PBEsol predicts that a single Ti adatom on Ti(0001) with 3% in-plane biaxial tension has a nearest-neighbor Ti distance at the lowest-energy site of 2.23 Å, an adatom height at the lowest-energy site, relative to the outermost atom of the clean surface of 1.78 Å and an absolute Hirshfeld spin moment of the adatom at its most stable site of 1.22 Bohr magnetons.